First-principles data

## FeCrF5 (space group P-1)
r²SCAN+U results
mean atoms-in-molecules (AIM) basin volume for Fe: 10.7 Å^3
mean atoms-in-molecules (AIM) basin volume for Cr: 7.3 Å^3
mean atoms-in-molecules (AIM) basin volume for F: 14.1 Å^3

## monoclinic Sr$_{2}$LuOsO$_{6}$ (space group P2$_{1}$/c, #14)
r2SCAN results
mean atoms-in-molecules (AIM) basin volume for Sr: 16.3 Å^3
mean atoms-in-molecules (AIM) basin volume for Lu: 11.3 Å^3
mean atoms-in-molecules (AIM) basin volume for Os: 10.6 Å^3
mean atoms-in-molecules (AIM) basin volume for O: 13.3 Å^3

## tetragonal ScZr$_{5}$Zn$_{4}$ (space group P4/mmm, #123)
r2SCAN results
mean atoms-in-molecules (AIM) basin volume for Sc: 14.7 Å^3
mean atoms-in-molecules (AIM) basin volume for Zr: 20.0 Å^3
mean atoms-in-molecules (AIM) basin volume for Zn: 20.1 Å^3

## cubic Ra$_{2}$MgRuO$_{6}$ (space group Fm$\bar{3}$m, #225)
r2SCAN results
mean atoms-in-molecules (AIM) basin volume for Ra: 23.2 Å^3
mean atoms-in-molecules (AIM) basin volume for Mg: 4.9 Å^3
mean atoms-in-molecules (AIM) basin volume for Ru: 9.3 Å^3
mean atoms-in-molecules (AIM) basin volume for O: 12.7 Å^3

## monoclinic NaGeTaO$_{5}$ (space group C2/c, #15)
r2SCAN results
mean atoms-in-molecules (AIM) basin volume for Na: 8.8 Å^3
mean atoms-in-molecules (AIM) basin volume for Ge: 7.8 Å^3
mean atoms-in-molecules (AIM) basin volume for Ta: 8.9 Å^3
mean atoms-in-molecules (AIM) basin volume for O: 15.4 Å^3

## Tl4TeCl2 (space group I-42d)
r²SCAN+rVV10 results
mean atoms-in-molecules (AIM) basin volume for Tl: 30.5 Å^3
mean atoms-in-molecules (AIM) basin volume for Te: 41.0 Å^3
mean atoms-in-molecules (AIM) basin volume for Cl: 29.1 Å^3

## tetragonal Sr$_{4}$PtTi$_{3}$O$_{12}$ (space group P4/m, #83)
r2SCAN results
mean atoms-in-molecules (AIM) basin volume for Sr: 15.4 Å^3
mean atoms-in-molecules (AIM) basin volume for Pt: 11.7 Å^3
mean atoms-in-molecules (AIM) basin volume for Ti: 6.7 Å^3
mean atoms-in-molecules (AIM) basin volume for O: 12.2 Å^3

## Er2Te4SO14 (space group P-1)
r2SCAN results
mean atoms-in-molecules (AIM) basin volume for Er: 12.4 Å^3
mean atoms-in-molecules (AIM) basin volume for Te: 18.2 Å^3
mean atoms-in-molecules (AIM) basin volume for S: 3.5 Å^3
mean atoms-in-molecules (AIM) basin volume for O: 14.1 Å^3

## orthorhombic FrMoF$_{6}$ (space group Immm, #71)
r²SCAN+U results
mean atoms-in-molecules (AIM) basin volume for Fr: 42.2 Å^3
mean atoms-in-molecules (AIM) basin volume for Mo: 8.9 Å^3
mean atoms-in-molecules (AIM) basin volume for F: 17.0 Å^3

## La2MgZn4Al3 (space group P-4m2)
r2SCAN results
mean atoms-in-molecules (AIM) basin volume for La: 23.9 Å^3
mean atoms-in-molecules (AIM) basin volume for Mg: 7.3 Å^3
mean atoms-in-molecules (AIM) basin volume for Zn: 25.1 Å^3
mean atoms-in-molecules (AIM) basin volume for Al: 17.0 Å^3

## tetragonal CrRhAl$_{5}$ (space group P4/mmm, #123)
r2SCAN results
mean atoms-in-molecules (AIM) basin volume for Cr: 14.5 Å^3
mean atoms-in-molecules (AIM) basin volume for Rh: 33.8 Å^3
mean atoms-in-molecules (AIM) basin volume for Al: 12.3 Å^3

## monoclinic K$_{5}$Bi$_{2}$F$_{12}$ (space group C2/m, #12)
r2SCAN results
mean atoms-in-molecules (AIM) basin volume for K: 20.2 Å^3
mean atoms-in-molecules (AIM) basin volume for Bi: 14.7 Å^3
mean atoms-in-molecules (AIM) basin volume for F: 16.2 Å^3

## cubic V$_{3}$Ga$_{2}$C (space group P4$_{1}$32, #213)
r2SCAN results
mean atoms-in-molecules (AIM) basin volume for V: 10.1 Å^3
mean atoms-in-molecules (AIM) basin volume for Ga: 15.3 Å^3
mean atoms-in-molecules (AIM) basin volume for C: 11.0 Å^3

## cubic ordered V$_{3}$Sn$_{0.5}$Si$_{0.5}$ (space group Pm$\bar{3}$, #200)
r2SCAN results
mean atoms-in-molecules (AIM) basin volume for V: 12.0 Å^3
mean atoms-in-molecules (AIM) basin volume for Sn: 21.3 Å^3
mean atoms-in-molecules (AIM) basin volume for Si: 18.0 Å^3

## orthorhombic La$_{3}$CeO$_{4}$Cl$_{4}$ (space group Pmm2, #25)
r²SCAN+U results
mean atoms-in-molecules (AIM) basin volume for La: 19.0 Å^3
mean atoms-in-molecules (AIM) basin volume for Ce: 18.5 Å^3
mean atoms-in-molecules (AIM) basin volume for O: 12.8 Å^3
mean atoms-in-molecules (AIM) basin volume for Cl: 26.8 Å^3

## monoclinic Hf$_{5}$TaC$_{4}$ (space group C2/m, #12)
r2SCAN results
mean atoms-in-molecules (AIM) basin volume for Hf: 15.8 Å^3
mean atoms-in-molecules (AIM) basin volume for Ta: 11.4 Å^3
mean atoms-in-molecules (AIM) basin volume for C: 13.5 Å^3

## hexagonal Ti$_{4}$Al$_{3}$ (space group P6/mmm, #191)
r2SCAN results
mean atoms-in-molecules (AIM) basin volume for Ti: 14.2 Å^3
mean atoms-in-molecules (AIM) basin volume for Al: 18.7 Å^3

## Ba2Pt5P (space group I4mm)
r2SCAN results
mean atoms-in-molecules (AIM) basin volume for Ba: 24.4 Å^3
mean atoms-in-molecules (AIM) basin volume for Pt: 23.3 Å^3
mean atoms-in-molecules (AIM) basin volume for P: 13.3 Å^3

## triclinic C$_{17}$H$_{10}$Br$_{2}$O$_{4}$S (space group P$\bar{1}$, #2)
r²SCAN+rVV10 results
mean atoms-in-molecules (AIM) basin volume for C: 10.5 Å^3
mean atoms-in-molecules (AIM) basin volume for H: 6.2 Å^3
mean atoms-in-molecules (AIM) basin volume for O: 16.8 Å^3
mean atoms-in-molecules (AIM) basin volume for S: 6.9 Å^3
mean atoms-in-molecules (AIM) basin volume for Br: 34.7 Å^3

## tetragonal K$_{3}$SiF$_{7}$ (space group P4/mbm, #127)
r2SCAN results
mean atoms-in-molecules (AIM) basin volume for K: 18.9 Å^3
mean atoms-in-molecules (AIM) basin volume for Si: 2.3 Å^3
mean atoms-in-molecules (AIM) basin volume for F: 14.5 Å^3

## monoclinic Cs$_{2}$CrUO$_{6}$(IO$_{3}$)$_{2}$ (space group P2$_{1}$/c, #14)
r2SCAN results
mean atoms-in-molecules (AIM) basin volume for Cs: 37.8 Å^3
mean atoms-in-molecules (AIM) basin volume for Cr: 7.2 Å^3
mean atoms-in-molecules (AIM) basin volume for U: 14.4 Å^3
mean atoms-in-molecules (AIM) basin volume for I: 16.6 Å^3
mean atoms-in-molecules (AIM) basin volume for O: 17.2 Å^3

## orthorhombic AlCrO$_{4}$ (space group Cmmm, #65)
r²SCAN+U results
mean atoms-in-molecules (AIM) basin volume for Al: 3.2 Å^3
mean atoms-in-molecules (AIM) basin volume for Cr: 6.3 Å^3
mean atoms-in-molecules (AIM) basin volume for O: 11.3 Å^3

## triclinic C$_{7}$H$_{11}$NO$_{8}$Sr (space group P$\bar{1}$, #2)
r²SCAN+rVV10 results
mean atoms-in-molecules (AIM) basin volume for Sr: 16.5 Å^3
mean atoms-in-molecules (AIM) basin volume for C: 8.1 Å^3
mean atoms-in-molecules (AIM) basin volume for O: 16.6 Å^3
mean atoms-in-molecules (AIM) basin volume for N: 13.8 Å^3
mean atoms-in-molecules (AIM) basin volume for H: 2.9 Å^3

## rhombohedral Y$_{8}$C$_{3}$OS$_{4}$ (space group R$\bar{3}$m, #166)
r2SCAN results
mean atoms-in-molecules (AIM) basin volume for Y: 14.4 Å^3
mean atoms-in-molecules (AIM) basin volume for C: 20.5 Å^3
mean atoms-in-molecules (AIM) basin volume for O: 16.0 Å^3
mean atoms-in-molecules (AIM) basin volume for S: 26.0 Å^3

## tetragonal ScTiGa$_{2}$ (space group P4/mmm, #123)
r2SCAN results
mean atoms-in-molecules (AIM) basin volume for Sc: 11.5 Å^3
mean atoms-in-molecules (AIM) basin volume for Ti: 13.4 Å^3
mean atoms-in-molecules (AIM) basin volume for Ga: 21.9 Å^3

## tetragonal SrMnSb$_{2}$ (space group P4/nmm, #129)
r²SCAN+rVV10 results
mean atoms-in-molecules (AIM) basin volume for Sr: 20.2 Å^3
mean atoms-in-molecules (AIM) basin volume for Mn: 16.0 Å^3
mean atoms-in-molecules (AIM) basin volume for Sb: 37.7 Å^3

## orthorhombic ZrTaC (space group Pmmn, #59)
r2SCAN results
mean atoms-in-molecules (AIM) basin volume for Zr: 18.2 Å^3
mean atoms-in-molecules (AIM) basin volume for Ta: 16.0 Å^3
mean atoms-in-molecules (AIM) basin volume for C: 12.6 Å^3

## NdPd2Ge (space group Pnma)
r2SCAN results
mean atoms-in-molecules (AIM) basin volume for Nd: 19.2 Å^3
mean atoms-in-molecules (AIM) basin volume for Pd: 20.2 Å^3
mean atoms-in-molecules (AIM) basin volume for Ge: 17.0 Å^3

## monoclinic Ca$_{4}$Ag$_{5}$Si$_{3}$ (space group Cm, #8)
r2SCAN results
mean atoms-in-molecules (AIM) basin volume for Ca: 14.1 Å^3
mean atoms-in-molecules (AIM) basin volume for Ag: 25.2 Å^3
mean atoms-in-molecules (AIM) basin volume for Si: 24.0 Å^3

## triclinic SrLa$_{2}$Co$_{3}$O$_{9}$ (space group P$\bar{1}$, #2)
r²SCAN+U results
mean atoms-in-molecules (AIM) basin volume for Sr: 15.0 Å^3
mean atoms-in-molecules (AIM) basin volume for La: 16.9 Å^3
mean atoms-in-molecules (AIM) basin volume for Co: 7.0 Å^3
mean atoms-in-molecules (AIM) basin volume for O: 11.2 Å^3

## hexagonal TaNbCAs (space group P$\bar{6}$m2, #187)
r2SCAN results
mean atoms-in-molecules (AIM) basin volume for Ta: 12.5 Å^3
mean atoms-in-molecules (AIM) basin volume for Nb: 12.5 Å^3
mean atoms-in-molecules (AIM) basin volume for C: 11.9 Å^3
mean atoms-in-molecules (AIM) basin volume for As: 20.3 Å^3

## C4N5S3 (space group P-1)
r²SCAN+rVV10 results
mean atoms-in-molecules (AIM) basin volume for C: 6.9 Å^3
mean atoms-in-molecules (AIM) basin volume for N: 15.1 Å^3
mean atoms-in-molecules (AIM) basin volume for S: 19.4 Å^3